{"formula": "Ni₃PtFe₃Mn", "sg": "No. 8", "case": "under +3.6% shear between [010] and [001]", "xc": "PBEsol", "remark": "not the ground state", "DOS within ~0.2 eV of E_F [states/eV per atom]": 1.270, "spin polarization around the Fermi energy [%]": 0.47, "largest on-site spin moment [μB]": 2.512, "energy difference ΔE with respect to the unstrained lattice [meV atom⁻¹]": 4.571, "shearing stress [GPa]": 3.551}